Calculated properties

DFT-LDA predicts that tetragonal zirconium dioxide has a calculated largest eigenvalue gap in the neighborhood of the Fermi level of 3.888 eV and a calculated ε(lowest unoccupied) − ε(highest occupied) of 3.888 eV. Experiment gives ZrO2 (P42/nmc) a band gap of 5.8 eV (tetragonal).